We ran DFT (PBEsol) on Ru (Fm-3m) (uniaxial tension along [111] superimposed on a constant hydrostatic pressure of 8 GPa, other stress components relaxed, stress and strain relative to the hydrostatic state) (remark: past the first instability in r2SCAN) and found that its true axial stress σ_t under 5% tensile strain is 29.3 GPa, its true axial stress σ_t under 7.5% tensile strain is 40.3 GPa, its true axial stress σ_t under 10% tensile strain is 48.7 GPa, its true axial stress σ_t under 12.5% tensile strain is 54.7 GPa, its true axial stress σ_t under 15% tensile strain is 58.6 GPa and its true axial stress σ_t under 17.5% tensile strain is 60.6 GPa.